Simulation summary

| Formula | Symmetry | Case | Method | Result |
|---|---|---|---|---|
| Ti₅V₃Al₂N₆ | P3m1, no. 156 | Hf at the Ti position (Hf_{Ti}) (site 3 of 5), 5% Hf doping | SOGGA11 | mean density of states in a window of roughly ±0.4 eV centred on EF 0.567 states/eV per atom |
| Fe₆NiPtN₂ | Fm3̄m, no. 225 | - | PET-OMat-S (machine-learned potential) | average volume per atom 11.2 A^3/atom |